1. Al1 Ga2 N3 (space group Imm2, no. 44): ensemble Monte Carlo (on r²SCAN's valleys corrected by HSE06) electron drift velocity at 300 kV/cm 2.46 10⁷ cm/s
2. Mo1 Ta8 (space group I4/mmm, no. 139), (100) surface plane: DFT-r2SCAN workfunction 3.76 eV
3. As1 O1 Sb1 Sr4 (space group P4/nmm, no. 129): DFT-r2SCAN shear modulus 31 GPa, Young's modulus 77 GPa
4. Cd1 La1 Rb1 Te3 (space group Cmcm, no. 63): r²SCAN+rVV10 largest eigenvalue of κ_lat (r2SCAN, phonon BTE, T = 300 K) 1.38 W/m·K
5. NiPd2Te2 (space group Ibam): DFT-PBEsol bulk modulus 115 GPa
6. Cu2Al2TeS3 (space group C2): DFT-r2SCAN aa component of the lattice thermal conductivity tensor at 300 K (BTE with r2SCAN force constants) 6.34 W/m·K, κph(300 K) parallel to b from the Peierls–Boltzmann equation at the r²SCAN level 4.99 W/m·K, c-axis lattice thermal conductivity at 300 K from the Boltzmann transport equation with r2SCAN 5.93 W/m·K, r2SCAN BTE mean free path Λ50 at 50% thermal conductivity accumulation at 300 K 167.7 nm, r2SCAN-BTE orientationally averaged lattice thermal conductivity at 300 K in the isotopically pure limit 5.79 W/m·K, four-phonon scattering fraction for heat-carrying modes at 300 K from the Boltzmann transport equation with r2SCAN 12.9 %
7. calcite-type GaBO3 (space group R-3c): r²SCANh calculated minimum direct energy gap 6.14 eV, density ρ 5.03 g/cm^3, formation energy ΔEcp relative to the most competing phases -31 meV per atom
8. Ni1 O8 Ta2 Zn2 (space group C2/c, no. 15): r²SCAN+U (remark: the magnetic order is undecided) largest atom-resolved magnetic moment 1.72 μ_B, saturation magnetisation μ_0M_s 0.16 T, energy advantage of parallel spin alignment over the best alternative arrangement 0.0 meV per magnetic atom